DFT results

At the transition-state theory on rev-vdW-DF2//r²SCAN+rVV10 (no better than guessing on published processes) level, the initial uptake of tricarbonyl(trimethylenemethane)ruthenium with no inhibitor on pair of bare Cu(100) and, as its reference, amorphous SiO₂ with 4.1 OH/nm² (precursor at 10 Pa) (remark: this method missed its lab check on sticking probabilities; first steps on ideal surfaces, not a film's selectivity; one patch of a glass that a learned potential made; the reference surface relaxed to a lower form; the slab has a lower form; this approach missed its lab check on selectivity; uptake on Cu(100) may be too high) shows a log10 of the uptake rate on Cu(100) over that on SiO2 (150 °C) of 8.5.